Calculated properties

RhCo (P-6m2) was studied in GGA-PBE, where its lowest Γ-point phonon frequency excluding acoustic modes (imaginary reported as negative) equals 148.8 cm⁻¹.
ordered GaP0.5As0.5 (Pmn2_1) was studied in rev-vdW-DF2, where its atomic volume equals 22 Å3/atom.